Computed values

Formula	Space group	System	Theory	Remark	Spin-up minus spin-down p occupation in the atom's PAW sphere [electrons]
β-trisilicon tetranitride	-	substitutional magnesium on the silicon site, charge -1, spin 1/2, about Cs symmetry, nucleus: N with 2 Si at 1.74 Å and 1 Mg at 2.01 Å, with the most spin	HSE06 hybrid DFT	-	0.488
rutile (titanium(IV) oxide)	-	vacancy–aluminum defect pair (Va(O)–Al(Ti)), charge +2, spin 1/2, about C1 symmetry, nucleus: O with 1 Al at 1.92 Å and 2 Ti at 2.18 to 2.20 Å, with the most spin	HSE06 hybrid DFT	-	0.709
α-quartz SiO2	P3221	B on Si's site next to interstitial H, charge -1, spin 1/2, about C1 symmetry, nucleus: O with 2 Si at 1.60 to 1.63 Å, 2.35 Å from the atom with the most spin	HSE06 hybrid DFT	this charge is never the stable one	0.017
alpha-aluminum(III) oxide	R3̄c, rhombohedral	hydrogen–chlorine defect pair (Hᵢ–Cl(O)), charge +1, spin 1/2, about C1 symmetry, nucleus: O with 4 Al at 1.86 to 2.00 Å and 1 H at 2.04 Å, 2.04 Å from the atom with the most spin, mean of 2 alike	HSE06 hybrid DFT	this charge is never the stable one	0.046
zincite (zinc monoxide)	-	substitutional tin on the zinc site, charge +1, spin 1/2, about C3v symmetry, nucleus: O with 1 Sn at 2.02 Å and 3 Zn at 2.04 Å, 2.02 Å from the atom with the most spin, mean of 4 alike	HSE06 hybrid DFT	probably depends on the cell's size	0.040
monoclinic zirconium(IV) oxide	P2₁/c, monoclinic	carbon in an interstitial position, charge +3, spin 1/2, about C1 symmetry, nucleus: O with 1 C at 1.35 Å and 3 Zr at 2.25 to 2.43 Å, 1.35 Å from the atom with the most spin	HSE06 hybrid DFT	this charge is never the stable one	0.066
α-gallium mononitride	-	cobalt in an interstitial position, charge +1, spin 1, about C3v symmetry, nucleus: N with 4 Ga at 1.96 to 2.00 Å, 2.41 Å from the atom with the most spin, mean of 3 alike	HSE06 hybrid DFT	-	0.021
beta-gallium sesquioxide	C2/m, monoclinic	hydrogen–carbon defect pair (Hᵢ–C(O)), charge 0, spin 1/2, on the O site with 3 Ga at a mean 1.91 Å, about Cs symmetry, nucleus: O with 3 Ga at 1.83 to 1.97 Å, 3.03 Å from the atom with the most spin, mean of 2 alike	HSE06 hybrid DFT	this charge is never the stable one	0.036
cubic yttrium sesquioxide	-	oxygen interstitial, charge -1, spin 1/2, about C1 symmetry, nucleus: O with 4 Y at 2.24 to 2.34 Å and 1 O at 2.29 Å, 2.29 Å from the atom with the most spin	HSE06 hybrid DFT	this charge is never the stable one	0.227
sinoite (disilicon dinitride oxide)	-	hydrogen–hydrogen defect pair (Hᵢ–Hᵢ), charge +1, spin 1/2, about C1 symmetry, nucleus: N with 3 Si at 1.72 to 1.73 Å, 2.46 Å from the atom with the most spin	HSE06 hybrid DFT	this charge is never the stable one	0.033
baddeleyite-type hafnium(IV) oxide	-	substitutional nickel on the hafnium site, charge -2, spin 1, about C1 symmetry, nucleus: O with 2 Hf at 2.00 to 2.06 Å and 1 Ni at 2.09 Å, 2.09 Å from the atom with the most spin	HSE06 hybrid DFT	-	0.028
HfZrO₄ (hafnium zirconate)	Pc, monoclinic	substitutional copper on the hafnium site, polar orthorhombic phase, Hf and Zr in alternate (001) planes, charge +2, spin 3/2, about C1 symmetry, nucleus: O with 2 Hf at 2.09 to 2.14 Å, 1 O at 2.19 Å and 1 Zr at 2.19 Å, 5.66 Å from the atom with the most spin	HSE06 hybrid DFT	a lower, rearranged state exists	0.301
c-diindium trioxide	-	substitutional aluminum on the indium site, charge +1, spin 1/2, on the In site with 6 O at a mean 2.19 Å, about C2 symmetry, nucleus: O with 1 Al at 1.93 Å and 2 In at 2.33 to 2.34 Å, with the most spin, mean of 2 alike	HSE06 hybrid DFT	-	0.401
InGaZnO4	P2/m	vacancy of In, Ga and Zn ordered in rows, charge -2, spin 1/2, on the In site with 6 O at a mean 2.19 Å, about Cs symmetry, nucleus: O with 1 Zn at 2.02 Å and 2 In at 2.23 Å, with the most spin	HSE06 hybrid DFT	-	0.723
wurtzite AlN	P63mc	Si on Al's site, charge 0, spin 1/2, about Cs symmetry, nucleus: N with 1 Si at 1.81 Å and 3 Al at 1.90 to 1.92 Å, 1.81 Å from the atom with the most spin	HSE06 hybrid DFT	this charge is never the stable one	0.015
MgO (magnesium monoxide)	Fm3̄m, cubic	substitutional boron on the magnesium site, charge 0, spin 1/2, about C3v symmetry, nucleus: O with 1 B at 1.53 Å and 5 Mg at 2.09 to 2.38 Å, 1.53 Å from the atom with the most spin, mean of 3 alike	HSE06 hybrid DFT	-	0.020
rutile tin(IV) oxide	P4₂/mnm, tetragonal	vacant tin site, charge -3, spin 1/2, about C1 symmetry, nucleus: O with 3 Sn at 2.07 to 2.08 Å, 2.61 Å from the atom with the most spin	HSE06 hybrid DFT	-	0.059
zircon-type hafnium(IV) silicate	-	hydrogen–nitrogen defect pair (Hᵢ–N(O)), charge -1, spin 1/2, about C1 symmetry, nucleus: O with 1 Si at 1.61 Å and 2 Hf at 2.21 Å, 2.21 Å from the atom with the most spin	HSE06 hybrid DFT	this charge is never the stable one	-0.001